First-principles data

Formula; Symmetry; System; Method; Work function Φ [eV]
TiSe2; -; P substituting for Se in a sheet, 1 in 24; DFT-r2SCAN; 5.80
Ti3Pd4; I4/mmm; (001) surface, 10.2 Å film; MS-PBEl; 3.34